Simulation summary

the 180° domain wall on (11-20) in wurtzite AlN (the armchair inversion boundary, at -2% biaxial strain across the polar axis) was studied in LDA on r²SCAN+rVV10 geometries (remark: not checked against measurements), where its domain-wall energy equals 344.1 mJ/m² and its domain-wall sideways-motion barrier per unit area (entire wall advancing one step) equals 365.2 mJ/m². w-MgS with a 180° domain wall on (10-10) (the zigzag inversion boundary IDB*, at -3% biaxial strain across the polar axis) was studied in r2SCAN (remark: not checked against measurements), where its domain-wall energy equals 104.7 mJ/m², its domain-wall sideways-motion barrier per unit area (entire wall advancing one step) equals 267.2 mJ/m² and its change in polarization across the domain wall equals 122.1 μC/cm². w-SiC with a 180° domain wall on (11-20) (the armchair inversion boundary, at -2% biaxial strain across the polar axis) was studied in HSE06 on r²SCAN+rVV10 geometries (remark: not checked against measurements), where its domain-wall energy equals 612.1 mJ/m² and its domain-wall sideways-motion barrier per unit area (entire wall advancing one step) equals 658.3 mJ/m². w-AlP with a 180° domain wall on (11-20) (the armchair inversion boundary) was studied in r²SCAN+rVV10 (remark: not checked against measurements), where its domain-wall energy equals 250.6 mJ/m², its domain-wall sideways-motion barrier per unit area (entire wall advancing one step) equals 250.5 mJ/m², its activationless field for motion of the whole domain wall at 0 K equals 31 MV/cm and its change in polarization across the domain wall equals 184.6 μC/cm². Within HSE06 on r²SCAN+rVV10 geometries, the 180° ferroelectric domain wall parallel to (100) in the polar orthorhombic (Pca2_1) phase of ZrO2 (with the tetragonal pattern reversed and the polar layers in register, strained across the polar axis by 0% along a and -1.5% along b) (remark: not checked against measurements) is found to have a domain-wall energy of 249.8 mJ/m² and a wall-migration energy barrier for a single step of the entire wall, with O moving across the cation plane of 29.5 mJ/m². the (100) 180° domain wall in tetragonal BaTiO3 (at -3% biaxial strain across the polar axis) was studied in HSE06 on r²SCAN+rVV10 geometries (remark: not checked against measurements), where its domain-wall energy equals 34.8 mJ/m². Within r²SCAN+rVV10, the 180° domain wall on (31-40) in wurtzite ZnS (an IDB* with a kink every 3½ cells, whose step moves those kinks, at +4% biaxial strain across the polar axis) (remark: not checked against measurements) is found to have a domain-wall energy of 133.6 mJ/m², a domain-wall sideways-motion barrier per unit area (entire wall advancing one step) of 50.5 mJ/m², an activationless field for motion of the whole domain wall at 0 K of 18 MV/cm and a change in polarization across the domain wall of 116.5 μC/cm². Within LDA on r²SCAN+rVV10 geometries, w-MgTe with a 180° domain wall on (31-40) (an IDB* with a kink every 3½ cells, whose step moves those kinks, at -3% biaxial strain across the polar axis) (remark: not checked against measurements) is found to have a domain-wall energy of 102.8 mJ/m² and a domain-wall sideways-motion barrier per unit area (entire wall advancing one step) of 51.1 mJ/m². Within LDA on r²SCAN+rVV10 geometries, w-Zn0.583Mg0.417O with a 180° domain wall on (11-20) (the armchair inversion boundary, one random arrangement of 240 sites) (remark: not checked against measurements) is found to have a domain-wall energy of 200 mJ/m² and a mean barrier for sideways motion of the flat domain wall by one step of 136 mJ/m². Within r2SCAN, the 180° domain wall on (110) in polar orthorhombic (Pca21) Hf0.75Zr0.25O2 (a twin that exchanges a and b, by the operation (b,a,-c), cations ordered with one Zr in each 12-atom cell) (remark: not checked against measurements) is found to have a domain-wall energy of 518.1 mJ/m², an Em of the whole wall for one step, with O retained in its cation tetrahedron of 105.1 mJ/m² and a polarisation change across the wall, with oxygen remaining in its cation tetrahedron of 104.1 μC/cm². w-Al0.574Zn0.213Hf0.213N with a 180° domain wall on (10-10) (the zigzag inversion boundary IDB*, one random arrangement of 216 sites) was studied in LDA on r²SCAN+rVV10 geometries (remark: not checked against measurements), where its domain-wall energy equals 197 mJ/m² and its mean barrier for sideways motion of the flat domain wall by one step equals 269 mJ/m². the 180° ferroelectric domain wall parallel to (100) in the polar orthorhombic (Pca2_1) phase of HfO2 (with the tetragonal pattern kept and the polar layers in register) was studied in RPA@r²SCAN on r²SCAN+rVV10 geometries (remark: not checked against measurements; in a short cell, with convergence untested), where its domain-wall energy equals 269 mJ/m² and its Em of the whole wall for one step, with O retained in its cation tetrahedron equals 115.0 mJ/m². the 180° domain wall on (10-10) in wurtzite CuI (the zigzag inversion boundary IDB*) was studied in HSE06 on r²SCAN+rVV10 geometries (remark: not checked against measurements; a lower form on the path isn't counted), where its domain-wall energy equals 127.7 mJ/m² and its domain-wall sideways-motion barrier per unit area (entire wall advancing one step) equals 95.6 mJ/m². Within r²SCAN on r²SCAN+rVV10 geometries, w-Al0.833B0.167N with a 180° domain wall on (11-20) (the armchair inversion boundary, one random arrangement of 240 sites) (remark: not checked against measurements) is found to have a domain-wall energy of 315 mJ/m² and a mean barrier for sideways motion of the flat domain wall by one step of 289 mJ/m². w-Al0.833Sc0.083Y0.083N with a 180° domain wall on (10-10) (the zigzag inversion boundary IDB*, one random arrangement of 216 sites) was studied in r²SCAN on r²SCAN+rVV10 geometries (remark: not checked against measurements), where its domain-wall energy equals 187 mJ/m² and its mean barrier for sideways motion of the flat domain wall by one step equals 491 mJ/m². Within PBEsol on r²SCAN+rVV10 geometries, the 180° domain wall on (10-10) in wurtzite Al0.833Mg0.083Si0.083N (the zigzag inversion boundary IDB*, one random arrangement of 216 sites) (remark: not checked against measurements) is found to have a domain-wall energy of 258 mJ/m² and a mean barrier for sideways motion of the flat domain wall by one step of 485 mJ/m². Within r²SCAN+rVV10, the 180° domain wall on (010) in polar orthorhombic (Pca21) Hf0.125Zr0.875O2 (with the tetragonal pattern reversed and the polar layers in register, which is locally Pbca, one random arrangement of 168 sites) (remark: not checked against measurements) is found to have a domain-wall energy of -25 mJ/m² and a mean barrier for the wall to move one step, held flat (with oxygen staying in its cation tetrahedron) of 540 mJ/m². w-ZnO with a 180° domain wall on (10-10) (the zigzag inversion boundary IDB*, at +4% biaxial strain across the polar axis) was studied in r2SCAN (remark: not checked against measurements), where its domain-wall energy equals 121.8 mJ/m², its domain-wall sideways-motion barrier per unit area (entire wall advancing one step) equals 118.8 mJ/m² and its change in polarization across the domain wall equals 135.1 μC/cm². the 180° ferroelectric domain wall parallel to (010) in the polar orthorhombic (Pca2_1) phase of Hf0.917Y0.042Nb0.042O2 (with the tetragonal pattern kept and the polar layers in register, one random arrangement of 216 sites) was studied in HSE06 on r²SCAN+rVV10 geometries (remark: not checked against measurements; the walls aren't all flat), where its domain-wall energy equals 304 mJ/m² and its mean barrier for the wall to move one step, held flat (with oxygen staying in its cation tetrahedron) equals 80 mJ/m². the 180° domain wall on (11-20) in wurtzite Al0.708Sc0.292N (the armchair inversion boundary, one random arrangement of 240 sites) was studied in LDA on r²SCAN+rVV10 geometries (remark: not checked against measurements), where its domain-wall energy equals 227 mJ/m² and its mean barrier for sideways motion of the flat domain wall by one step equals 169 mJ/m². the 180° ferroelectric domain wall parallel to (010) in the polar orthorhombic (Pca2_1) phase of Hf0.5Zr0.5O2 (with the tetragonal pattern kept and the polar layers in register, cations ordered in planes that alternate along c, at +1% biaxial strain across the polar axis) was studied in LDA on r²SCAN+rVV10 geometries (remark: not checked against measurements), where its domain-wall energy equals 362.1 mJ/m² and its Em of the whole wall for one step, with O retained in its cation tetrahedron equals 43.1 mJ/m². Within PBEsol on r²SCAN+rVV10 geometries, w-Al0.500Mg0.250Si0.250N with a 180° domain wall on (10-10) (the zigzag inversion boundary IDB*, one random arrangement of 216 sites) (remark: not checked against measurements) is found to have a domain-wall energy of 220 mJ/m² and a mean barrier for sideways motion of the flat domain wall by one step of 464 mJ/m². Within LDA on r²SCAN+rVV10 geometries, w-Al0.741Zn0.130Hf0.130N with a 180° domain wall on (10-10) (the zigzag inversion boundary IDB*, one random arrangement of 216 sites) (remark: not checked against measurements) is found to have a domain-wall energy of 188 mJ/m² and a mean barrier for sideways motion of the flat domain wall by one step of 348 mJ/m². w-Al0.333Sc0.333Ga0.333N with a 180° domain wall on (10-10) (the zigzag inversion boundary IDB*, one random arrangement of 216 sites) was studied in r²SCAN+rVV10 (remark: not checked against measurements), where its domain-wall energy equals 206 mJ/m² and its mean barrier for sideways motion of the flat domain wall by one step equals 356 mJ/m².